DFT results

Q: What does r2SCAN+rVV10 give for a substrate-free HfO2 film 6 cation layers thick, cut parallel to the (010) plane of the antipolar Pbca crystal (O exchanged for NH on both surfaces at 2 per 50 Å² each, indexed to lattice parameters 10.0, 5.2 and 5.0 Å) (remark: not checked against measurements)?
A: The mean bond length in cation layer 1 (counted from the surface, mean of both faces) is 2.075 Å, the mean bond length in cation layer 2 (counted from the surface, mean of both faces) is 2.127 Å and the mean bond length in cation layer 3 (counted from the surface, mean of both faces) is 2.131 Å.

Q: What does r2SCAN+rVV10 give for a freestanding (100)-oriented film of θ-phase Al2O3 (C2/m, 6 cation layers thick) ((2×1) cell, 1 groups of 3 O, each group replaced by 2 N, on each face per 33 Å² cell, indexed on a 11.8 × 2.9 × 5.6 Å cell) (remark: not checked against measurements)?
A: The mean bond length in cation layer 1 (counted from the surface, mean of both faces) is 1.839 Å, the mean bond length in cation layer 2 (counted from the surface, mean of both faces) is 1.832 Å and the mean bond length in cation layer 3 (counted from the surface, mean of both faces) is 1.853 Å.